Computed values

Within r²SCAN, orthorhombic NbWB (Cmcm, #63) is found to have a ΔHf of -0.55 eV atom⁻¹.
SrRh2O4 (Fd-3m) was studied in r²SCAN, where its atomic volume equals 13.2 A^3/atom.
Within r²SCAN, trigonal Ca₉Pb₃O₂ (P-3m1, #164) is found to have a net magnetic moment μ of 0.00 μB/atom.
The (101) surface of BeP2 (I41/amd) was studied in r²SCAN, where its surface formation energy equals 1.12 J/m².
Within a search for surface states (r²SCAN), tetragonal SrZnAsF (P4/nmm, #129) is found to have a calculated intrusion of empty surface bands into the bulk gap of 0.00 eV, a calculated extent of occupied surface states into the band gap of 0.19 eV and a calculated portion of the bandgap spanned by surface states of 0.19 eV.
Within r²SCAN+rVV10, hexagonal KSbTeO₆ (P-6c2, #188) is found to have an atomic volume of 15.5 A^3/atom.
ErPaO4 (P4/mmm) was studied in r²SCAN, where its ΔHf equals -4.05 eV atom⁻¹.
Within r²SCAN, the (10-11) surface of Al2Hf5N3 (R-3m) is found to have a surface formation energy of 2.00 J/m².
The (1 1 1) surface of cubic MgNi₂₇Si₂₆ (Pm-3m, #221) (treated as non-magnetic) was studied in r²SCAN, where its surface formation energy equals 0.77 J/m².
Interstitial Ni in chalcopyrite CuInSe2 (I-42d) was studied in the study of a defect (r²SCAN, against HSE06's band edges), where its E_form (mid-gap Fermi level, growth conditions favoring the defect) equals 1.26 eV and its midgap interstitial formation energy E_form relative to the elemental phase equals 1.26 eV.
Within HSE, monoclinic neodymium tantalate (NdTaO₄) (P2/c, #13) (remark: 4f levels left out) is found to have a calculated band gap of 5.59 eV.
Within GGA-PBEsol, Y2In (P63/mmc) (remark: the magnetic order is undecided) is found to have a maximum magnetic moment on an individual atom of 0.12 μ_B, a μ0M of 0.05 T, an absolute DOS spin polarization at EF of 28 % and a FM stabilisation energy against the most favourable competing order of 1 meV per magnetic atom.
tetragonal Sc₂Mg₂Pd (I4/mmm, #139) was studied in r²SCAN, where its net magnetic moment μ equals 0.00 μB/atom.
tetragonal cadmium telluromolybdate (CdMoTeO₆) (P-42₁m, #113) was studied in r²SCAN+U+rVV10, where its ΔHf equals -1.60 eV atom⁻¹.
Within r²SCAN, monoclinic ZrNb₅C₄N₂ (C2/m, #12) (treated as non-magnetic) is found to have an atomic volume of 11.4 A^3/atom.
The O self-interstitial (Oᵢ) in tetragonal MgRu₂O₆ (P4₂/mnm, #136) was studied in r²SCAN, where its binding energy of a single interstitial O atom equals -1.99 eV, its effective volume of one added oxygen atom equals 7.0 Å³ and its change in total cell magnetisation on addition of one oxygen atom equals 0.00 μ_B.
The (1 0 0) surface of cubic PrPtBi (F-43m, #216) was studied in r²SCAN+rVV10, where its surface formation energy equals 1.21 J/m².
Within r²SCAN+rVV10, ZrNiPb half-Heusler is found to have a ΔHf of -0.51 eV atom⁻¹.
famatinite-type InGa₃P₄ was studied in r²SCAN, where its ΔHf equals -0.47 eV atom⁻¹.
Within HSE06+D3, tetragonal SrSb₂F₁₂ (P-4m2, #115) is found to have a net magnetic moment μ of 0.00 μB/atom.
The (0001) surface of rhombohedral Ga₂Hf₅N₃ (R-3m, #166) (slab: large) was studied in RPBE, where its RPBE-calculated hydrogen adsorption energy ΔE_H* equals -1.224 eV.
Within r²SCAN+rVV10, Ca3Pd2Bi3 (Cmcm) is found to have a shear modulus of 27 GPa and an elastic modulus of 70 GPa.
Within r²SCAN, the (1 1 1) surface of cubic Nb₃Tc (Fm-3m, #225) is found to have a surface formation energy of 2.86 J/m².
Within r²SCAN, orthorhombic Cr₇IrN₁₆ (Amm2, #38) is found to have a ΔHf of -0.15 eV atom⁻¹.
BaY2S4 (Pnma) was studied in r²SCAN, where its high-frequency dielectric constant ε∞ (r2SCAN) equals 5.43.
Within r²SCAN, the (101) surface of LaPt2Si2 (P4/nmm) is found to have a work function φ of 2.97 eV.
Within HSE06, as a correction to r²SCAN, the (0 1 2) surface of orthorhombic BiGaO₃ (Pcca, #54) (against: GaAs) is found to have a HSE06-calculated ionization energy (IE) of 7.03 eV and an electron affinity χ calculated with HSE06 of 3.94 eV.
The (10-10) surface of hexagonal Ni₂Si₃ (P6₃/mmc, #194) (treated as non-magnetic) was studied in r²SCAN, where its surface formation energy equals 1.61 J/m².
Within HSE, hexagonal Y₃InN₂ (P6₃/mmc, #194) is found to have a calculated band gap of 0.00 eV.
Within r²SCAN, the (0 2 1) surface of monoclinic LuMoO₄ (C2/c, #15) (remark: perhaps lowered by a distortion) is found to have a surface formation energy of 1.11 J/m².
Within G0W0 from r²SCAN, tetragonal LiMgGaF₆ (P4₂nm, #102) is found to have a calculated direct–fundamental quasiparticle gap difference (G₀W₀, electron–hole interaction neglected) of 0.00 eV.
Within DD-r²SCANH with spin-orbit coupling, hexagonal WMo₃Se₈ (P-6m2, #187) is found to have a DD-r2SCANH minimum direct gap minus fundamental gap of 0.10 eV.